DFT results

a freestanding HfO2 thin film with (111) surfaces and 5 cation layers derived from the cubic P-43m structure (4 H2O adsorbed on each surface per 44 Å² cell) was studied in LDA on r2SCAN+rVV10 geometries (remark: not checked against measurements; the film left that phase as it relaxed, and what it became depends on the search; some molecules are loosely bound and turn easily; sensitive to the arrangement of H), where its magnitude of the vacuum potential step across the slab equals 0.46 eV.

a slab model of the monoclinic Hf0.5Zr0.5O2 (110) surface (P21/c, free-standing, 8 cation layers) (interleaved Hf and Zr planes, top and bottom surfaces each with 5 H2O adsorbed per 38 Å² cell) was studied in LDA on r2SCAN+rVV10 geometries (remark: not checked against measurements; some molecules are loosely bound and turn easily; sensitive to the arrangement of H), where its magnitude of the vacuum potential step across the slab equals 0.22 eV.

Within PBEsol on r2SCAN+rVV10 geometries, a slab model of the monoclinic ZrO2 (011) surface (P21/c, free-standing, 8 cation layers) (5 H2O adsorbed on each surface per 38 Å² cell) (remark: not checked against measurements; some molecules are loosely bound and turn easily; sensitive to the arrangement of H) is found to have a magnitude of the vacuum potential step across the slab of 0.00 eV.